Calculated properties

With ωB97M-V/SMD//B3LYP-D4 with 12 explicit outer waters and a learned potential's vibrations, we obtain for the aqueous conversion of [Ba(C3H2O4)(H2O)6] (dodecahedral, singlet, ligand bound by 2 carboxyl O) to [Ba(C3H2O4)(H2O)6] (square antiprismatic, singlet, ligand bound by 2 carboxyl O) (ligand, in any protonation state: malonate) (remark: not checked against measurements; unsure by about 10 kJ/mol) a ΔG°(25 °C) of 10.0 kJ/mol.

With ωB97M-V/SMD//B3LYP-D4 with no outer waters, we obtain for the aqueous conversion of [La(H3SiO4)(OH)(H2O)6]⁺ (square antiprismatic, singlet, ligand bound by 1 O, protonated at O ×3) to [La(H3SiO4)(OH)(H2O)4]⁺ (octahedral, singlet, ligand bound by 1 O, protonated at O ×3) (balanced by liquid water; ligand, in any protonation state: silicate) (remark: not checked against measurements) a ΔG°(25 °C) of 16.9 kJ/mol.

With ωB97M-V/SMD//B3LYP-D4 with no outer waters, we obtain for the aqueous conversion of [Sn(HSO4)(SO4)(OH)(H2O)3] (octahedral, singlet, ligand bound by 2 sulfuryl O, protonated at sulfuryl O) to [Sn(HSO4)2(OH)2(H2O)2] (octahedral, singlet, ligand bound by 2 sulfuryl O, protonated at sulfuryl O ×2) (balanced by liquid water; ligand, in any protonation state: sulfate) (remark: not checked against measurements) a ΔG°(25 °C) of 8.7 kJ/mol.

Calculations on the aqueous conversion of [V(C2H5O7P2)(OH)(H2O)3]⁻ (octahedral, triplet, ligand bound by 2 phosphoryl O, protonated at alcohol O and phosphoryl O) to [V(C2H5O7P2)(OH)(H2O)2]⁻ (octahedral, triplet, ligand bound by 3 phosphoryl O, protonated at alcohol O and phosphoryl O) (balanced by liquid water; ligand, in any protonation state: 1-hydroxyethane-1,1-diphosphonate) with LC-ωPBE-D3(BJ)/SMD//B3LYP-D4 with no outer waters (remark: not checked against measurements) yield a ΔG°(25 °C) of 0.9 kJ/mol.

With LC-ωPBE-D3(BJ)/SMD//B3LYP-D4 with no outer waters, we obtain for the aqueous conversion of [Hf(C6H4O2)2(OH)(H2O)2]⁻ (pentagonal bipyramidal, singlet, ligand bound by 4 phenolic O) to [Hf(C6H4O2)(C6H5O2)(OH)2(H2O)]⁻ (octahedral, singlet, ligand bound by 3 phenolic O, protonated at phenolic O) (balanced by liquid water; ligand, in any protonation state: catecholate) (remark: not checked against measurements) a ΔG°(25 °C) of 7.5 kJ/mol.

With ωB97M-V/SMD//B3LYP-D4 with 12 explicit outer waters and a learned potential's vibrations, we obtain for the aqueous conversion of [In(C6H18N4)(H2O)2]³⁺ (octahedral, singlet, ligand bound by 4 amine N) to [In(C6H18N4)(H2O)3]³⁺ (capped trigonal prismatic, singlet, ligand bound by 4 amine N) (balanced by liquid water; ligand, in any protonation state: triethylenetetramine) (remark: not checked against measurements; unsure by about 10 kJ/mol) a ΔG°(25 °C) of 20.0 kJ/mol.

With ωB97M-V/SMD//B3LYP-D4 with no outer waters, we obtain for the aqueous conversion of [Sc(C6H6O7)(H2O)4]⁺ (distorted pentagonal bipyramidal, singlet, ligand bound by 1 alcohol OH and 2 carboxyl O, protonated at carboxyl O and coordinated alcohol O) to [Sc(C6H6O7)(H2O)5]⁺ (capped trigonal prismatic, singlet, ligand bound by 2 carboxyl O, protonated at alcohol O and carboxyl O) (balanced by liquid water; ligand, in any protonation state: citrate) (remark: not checked against measurements) a ΔG°(25 °C) of 25.4 kJ/mol.

Calculations on the aqueous conversion of [Zn(C2H2N3)(C2H3N3)(H2O)4]⁺ (octahedral, singlet, ligand bound by 2 ring N, protonated at ring N) to [Zn(C2H3N3)2(OH)(H2O)]⁺ (tetrahedral, singlet, ligand bound by 2 ring N, protonated at ring N ×2) (balanced by liquid water; ligand, in any protonation state: 1,2,4-triazole) with r2SCAN-D4/SMD//B3LYP-D4 with no outer waters (remark: not checked against measurements) yield a ΔG°(25 °C) of 3.5 kJ/mol.

Calculations on the aqueous conversion of [MoO2(C3H2O4)(C3H3O4)(OH)]²⁻ (octahedral, singlet, ligand bound by 3 carboxyl O, protonated at carboxyl O) to [MoO2(C3H2O4)2]²⁻ (octahedral, singlet, ligand bound by 4 carboxyl O) (balanced by liquid water; ligand, in any protonation state: malonate) with ωB97M-V/SMD//B3LYP-D4 with 12 explicit outer waters and a learned potential's vibrations (remark: not checked against measurements; unsure by about 10 kJ/mol) yield a ΔG°(25 °C) of 5.0 kJ/mol.

Calculations on the aqueous conversion of [Ta(C2O4)2(OH)2(H2O)]⁻ (pentagonal bipyramidal, singlet, ligand bound by 4 carboxyl O) to [Ta(C2O4)2(OH)2]⁻ (octahedral, singlet, ligand bound by 4 carboxyl O) (balanced by liquid water; ligand, in any protonation state: oxalate) with LC-ωPBE-D3(BJ)/SMD//B3LYP-D4 with no outer waters (remark: not checked against measurements) yield a ΔG°(25 °C) of -17.2 kJ/mol.

With ωB97M-V/SMD//B3LYP-D4 with no outer waters, we obtain for the aqueous conversion of [WO2(C2H2O3)(OH)]⁻ (distorted square pyramidal, singlet, ligand bound by 1 alcohol O and 1 carboxyl O) to [WO2(C2H2O3)(OH)(H2O)]⁻ (octahedral, singlet, ligand bound by 1 alcohol O and 1 carboxyl O) (balanced by liquid water; ligand, in any protonation state: glycolate) (remark: not checked against measurements) a ΔG°(25 °C) of 14.1 kJ/mol.

With ωB97M-V/SMD//B3LYP-D4 with no outer waters, we obtain for the aqueous conversion of [Bi(H3SiO4)(OH)(H2O)5]⁺ (distorted pentagonal bipyramidal, singlet, ligand bound by 1 O, protonated at O ×3) to [Bi(H3SiO4)(OH)(H2O)3]⁺ (square pyramidal, singlet, ligand bound by 1 O, protonated at O ×3) (balanced by liquid water; ligand, in any protonation state: silicate) (remark: not checked against measurements) a ΔG°(25 °C) of -17.5 kJ/mol.

With PBE0-D3(BJ)/SMD//B3LYP-D4 with no outer waters, we obtain for the aqueous conversion of [Sn(C3H2O4)(OH)]⁻ (distorted trigonal pyramidal, singlet, ligand bound by 2 carboxyl O) to [Sn(C3H2O4)(OH)(H2O)]⁻ (trigonal pyramidal, singlet, ligand bound by 1 carboxyl O) (balanced by liquid water; ligand, in any protonation state: malonate) (remark: not checked against measurements) a ΔG°(25 °C) of 27.1 kJ/mol.

Calculations on the aqueous conversion of [Y(C5H7O2)(OH)(H2O)5]⁺ (square antiprismatic, singlet, ligand bound by 2 carbonyl O) to [Y(C5H7O2)(OH)(H2O)3]⁺ (octahedral, singlet, ligand bound by 2 carbonyl O) (balanced by liquid water; ligand, in any protonation state: acetylacetonate) with ωB97M-V/SMD//B3LYP-D4 with no outer waters (remark: not checked against measurements) yield a ΔG°(25 °C) of 8.8 kJ/mol.

Calculations on the aqueous conversion of [Ce(C4H4O4)(H2O)8]⁺ (capped square antiprismatic, doublet, ligand bound by 1 carboxyl O) to [Ce(C4H4O4)(H2O)6]⁺ (dodecahedral, doublet, ligand bound by 2 carboxyl O) (balanced by liquid water; ligand, in any protonation state: succinate) with PBE0-D3(BJ)/SMD//B3LYP-D4 with no outer waters (remark: not checked against measurements) yield a ΔG°(25 °C) of -3.8 kJ/mol.

Calculations on the aqueous conversion of [Hf(C6H12NO3)(OH)(H2O)2] (capped octahedral, singlet, ligand bound by 3 alcohol O and 1 amine N) to [Hf(C6H13NO3)(OH)2] (octahedral, singlet, ligand bound by 2 alcohol O, 1 alcohol OH and 1 amine N, protonated at coordinated alcohol O) (balanced by liquid water; ligand, in any protonation state: triethanolamine) with ωB97M-V/SMD//B3LYP-D4 with no outer waters (remark: not checked against measurements) yield a ΔG°(25 °C) of 1.8 kJ/mol.